Computed values

Task: estimate the r2SCAN+rVV10 result for the reaction Al-N + HCl → Al-Cl + H-N of one molecule with one Al-N bond in a-Al3O3N (at one 1.84 Å bond picked as typical, with the attacked Al bonded to 1 O and 3 N, and the leaving N to 4 Al at angles of 102°, 107° and 118° to the bond) (remark: this method missed its lab check on reaction energies; a learned potential made the glass; other bonds change too; the search is unsure in glasses with a metal; the molecule falls apart with no barrier; the attacked bond doesn't fully break; includes a lasting rearrangement of the glass).
Answer: free energy of reaction (each gas at 1 bar, 25 °C) 2.86 eV, free energy of reaction (each gas at 1 bar, 400 °C) 3.50 eV and free energy of reaction (each gas at 1 bar, 900 °C) 4.32 eV